Calculated properties

At the TM level, HfNb4N5 (space group I4/m, No. 87) shows a near-Fermi-level density of states (DOS, window half-width ≈ 0.4 eV) of 0.316 states/eV per atom. In experiments on VPt3 (phase not stated), the ordered moment is 1 μB (for V, 1.7 K, atomically ordered). At the HSE06 hybrid DFT level, D022 VPt3 (space group I4/mmm) shows a near-Fermi-level density of states (DOS, window half-width ≈ 0.4 eV) of 0.595 states/eV per atom, a spin polarisation in the vicinity of the Fermi level of 40.98 % and a maximum atom-resolved spin moment of 1.879 Bohr magnetons. At the LAK level, mercury replacing silver (HgAg) in AgSnBi (space group F-43m, No. 216) (1 in 8) shows a near-Fermi-level density of states (DOS, window half-width ≈ 0.4 eV) of 0.354 states/eV per atom. At the r2SCAN meta-GGA level, CaMg8 (space group I4/mmm, No. 139) shows a near-Fermi-level density of states (DOS, window half-width ≈ 0.4 eV) of 0.453 states/eV per atom. At the r²SCAN+SOC level, Ti substituting for Hf in Hf2Ga2Al (space group P4/mbm) (1 in 16) shows a near-Fermi-level density of states (DOS, window half-width ≈ 0.4 eV) of 0.432 states/eV per atom. At the HSE06 hybrid DFT level, a neutral titanium antisite on the gallium site (TiGa) in Ti2Ga (space group I4/mmm, No. 139) (27-atom cell) shows a near-Fermi-level density of states (DOS, window half-width ≈ 0.4 eV) of 0.511 states/eV per atom. At the SOGGA level, a neutral missing tin atom (VSn) in Sr2SnGe2 (space group P4/mbm, No. 127) (30-atom cell) shows a near-Fermi-level density of states (DOS, window half-width ≈ 0.4 eV) of 0.526 states/eV per atom. According to DFT (PBEsol), arsenic replacing palladium (As_{Pd}) in A15 V3Pd (1 in 8) has a near-Fermi-level density of states (DOS, window half-width ≈ 0.4 eV) of 1.190 states/eV per atom. At the HSE06 hybrid DFT level, phosphorus replacing antimony (P_{Sb}) in V6GeSb (space group Pm-3, No. 200) (1 in 4) (remark: doubtful: the cell isn't fully relaxed) shows a near-Fermi-level density of states (DOS, window half-width ≈ 0.4 eV) of 0.646 states/eV per atom. At the r2SCAN meta-GGA level, silicon replacing indium (SiIn) in LaIn2Sn (space group P4/mmm, No. 123) (1 in 16) shows a near-Fermi-level density of states (DOS, window half-width ≈ 0.4 eV) of 0.490 states/eV per atom. According to LAK, MgCuSi (space group P31m, No. 157) has a near-Fermi-level density of states (DOS, window half-width ≈ 0.4 eV) of 0.373 states/eV per atom. According to TM, antimony replacing sulfur (SbS) in CrAg3S4 (space group I-42m, No. 121) (1 in 16) has a near-Fermi-level density of states (DOS, window half-width ≈ 0.4 eV) of 0.382 states/eV per atom, a spin polarisation in the vicinity of the Fermi level of 46.67 %, a net μ_spin per cell of 4.958 Bohr magnetons and a maximum atom-resolved spin moment of 1.631 Bohr magnetons. At the AM05 level, Ta7W5 (space group Cmmm, No. 65) shows a near-Fermi-level density of states (DOS, window half-width ≈ 0.4 eV) of 0.822 states/eV per atom. At the r²SCAN+rVV10 level, a neutral missing cobalt atom (VCo) (next to 9 Co and 3 Zn) in Co3Zn (space group P-6m2, No. 187) (36-atom cell) shows a near-Fermi-level density of states (DOS, window half-width ≈ 0.4 eV) of 0.737 states/eV per atom, a spin polarisation in the vicinity of the Fermi level of -61.21 %, a net μ_spin per cell of 45.73 Bohr magnetons and a maximum atom-resolved spin moment of 1.954 Bohr magnetons. According to vdW-DF2, a neutral missing indium atom (VIn) in Y6PtIn2 (space group P-62m, No. 189) (27-atom cell) has a near-Fermi-level density of states (DOS, window half-width ≈ 0.4 eV) of 1.446 states/eV per atom. According to optB88-vdW, Ca2Pd4Ga3Si (space group P-4m2, No. 115) has a near-Fermi-level density of states (DOS, window half-width ≈ 0.4 eV) of 0.470 states/eV per atom. At the HLE17 level, Ta substituting for Y in YB4 (space group P4/mbm) (1 in 8) shows a near-Fermi-level density of states (DOS, window half-width ≈ 0.4 eV) of 0.141 states/eV per atom. At the r2SCAN meta-GGA level, LaY2In (space group I-4m2, No. 119) shows a near-Fermi-level density of states (DOS, window half-width ≈ 0.4 eV) of 1.141 states/eV per atom. At the DFT (PBEsol) level, a neutral La vacancy (site 1 of 7) in La7RuPt4 (space group Cm) (36-atom cell) shows a near-Fermi-level density of states (DOS, window half-width ≈ 0.4 eV) of 0.766 states/eV per atom. According to DFT (PBEsol), WAs (space group Cmcm, No. 63) has a near-Fermi-level density of states (DOS, window half-width ≈ 0.4 eV) of 0.567 states/eV per atom. According to SOGGA, L12 VPd3 has a near-Fermi-level density of states (DOS, window half-width ≈ 0.4 eV) of 0.993 states/eV per atom, a spin polarisation in the vicinity of the Fermi level of 73.93 % and a maximum atom-resolved spin moment of 1.222 Bohr magnetons. According to TM, bromine replacing boron (BrB) (6-fold site) in Ru2B3 (space group P63/mmc, No. 194) (1 in 24) has a near-Fermi-level density of states (DOS, window half-width ≈ 0.4 eV) of 0.370 states/eV per atom. According to optB88-vdW, a neutral Pd-on-Zr antisite (next to 5 Ge, 6 Pd and 4 Zr) in ZrPdGe (space group P21/m) (36-atom cell) has a near-Fermi-level density of states (DOS, window half-width ≈ 0.4 eV) of 0.406 states/eV per atom. At the HISS level, a neutral Al-on-Sc antisite in YSc2Al (space group P4/mmm) (32-atom cell) shows a near-Fermi-level density of states (DOS, window half-width ≈ 0.4 eV) of 0.874 states/eV per atom.